Calculated properties

optB88-vdW//rev-vdW-DF2 gives the reaction SiH(CH3)3* → SiH(CH3)2* + CH3* on Ru(0001) precovered with 2.5 acac per nm² (1.59 nm² cell, acac: acetylacetonate) (remark: the same calculation in rev-vdW-DF2 missed its lab check on clean surfaces' barriers; the saddle has no imaginary mode on a rigid slab; any barrier to entering the layer is left out; DFT didn't follow the whole path; an earlier saddle may be higher) an apparent activation barrier, referenced to the gas-phase reactant of 0.25 eV.
r2SCAN+rVV10//rev-vdW-DF2 gives the cleavage of adsorbed N<sub>2</sub>H<sub>4</sub> into 2 surface-bound NH<sub>2</sub> fragments on the (321) surface of molybdenum already carrying 1.8 acetylacetonate groups per square nanometer (1.67 nm² cell, acac: acetylacetonate) (remark: the same calculation in rev-vdW-DF2 missed its lab check on clean surfaces' barriers; the layer has a lower arrangement that the search missed; any barrier to entering the layer is left out) an apparent activation barrier, referenced to the gas-phase reactant of -1.74 eV.